First-principles data

Q: What does PW91 give for a sheet of WMoTe4 (+1.6% biaxial strain in its plane)?
A: The mean electron effective mass is 0.39 m_e.

Task: estimate the DFT (PBEsol) result for a two-dimensional (2D) nanosheet of MgP2S6Sn (+0.8% biaxial strain in its plane).
Answer: mean electron effective mass 0.69 m_e

Q: What does PBE+D3 give for ordered Sn0.75Si0.25C (No. 215) (+1.6% biaxial strain in the (001) plane, other dimensions held)?
A: The mean electron effective mass is 0.52 m_e.

Task: estimate the AM05 result for ordered Mg0.25Cd0.75Se0.5Te0.5 (No. 156).
Answer: mean electron effective mass 0.10 m_e

Task: estimate the rev-vdW-DF2 result for GeO6Si2 (No. 5) (+2.4% biaxial strain in the (001) plane, other dimensions held).
Answer: mean electron effective mass 0.53 m_e

Task: estimate the r2SCAN meta-GGA result for BeSTeZn (No. 8) (+1.6% biaxial strain in the (001) plane).
Answer: mean electron effective mass 0.45 m_e

Task: estimate the LAK result for N8Pb3Si3 (No. 174).
Answer: mean electron effective mass 0.26 m_e

Task: estimate the PBE+D3 result for ordered Al0.5Ga1.5O3 (No. 146) (-1.6% biaxial strain in the (10-10) plane).
Answer: mean electron effective mass 0.28 m_e

Q: What does DFT (PBEsol) give for ordered Hf0.25Zr0.75O2 (No. 25) (+1.6% biaxial strain in the (100) plane)?
A: The mean electron effective mass is 0.82 m_e.

Q: What does r2SCAN meta-GGA give for La2O6PbTi (No. 148) (remark: doubtful)?
A: The mean electron effective mass is 2.55 m_e.

Task: estimate the PBE+D3(BJ) result for ordered Sb2S1.5Se1.5 (No. 6).
Answer: mean electron effective mass 0.45 m_e

Q: What does DFT (PBE) give for a two-dimensional (2D) nanosheet of molybdenum(IV) selenide (MoSe2) (-1.2% uniaxial strain in its plane, at right angles to a shortest lattice vector)?
A: The mean electron effective mass is 0.56 m_e.